First-principles data

In2AlAs2Sb in I-4m2, No. 119 / PW91 (remark: without LO-TO splitting) / highest optical phonon frequency at Γ: 322 1/cm
W12Pt2AgAl in P2/m / DFT (LDA) / N(E) within ~0.4 eV of EF: 0.728 states/eV per atom